- (11-20)-oriented rhombohedral CoGe2PdSi2 surface (R3m, No. 160), 7.9 Å film: vdW-DF-cx density of states N(E) averaged over approximately EF ± 0.2 eV 0.485 states/eV per atom
- (100)-oriented orthorhombic Ge3Y surface (Cmcm, No. 63), 8.0 Å film: r²SCAN WF 4.35 eV
- triclinic F12NiV2 (P-1, No. 2), neutral F vacancy defect (site 3 of 6), 45-atom cell: r2SCAN+rVV10 calculated maximum bandgap in the neighbourhood of the Fermi energy 1.149 eV, calculated energy gap between occupied and unoccupied states 0.218 eV
- InAlCl6 (C2), sheet, 4 layers: r2SCAN+rVV10 calculated electronic band gap 4.43 eV